First-principles data

| compound | theory | work of separation [J/m²] | shortest distance across [Å] | contact potential [eV] |
|---|---|---|---|---|
| Pm-3m MgPd(100) on Fm-3m TaN(100), fit 2 | r²SCAN+rVV10 | 2.27 | 2.25 | 1.45 |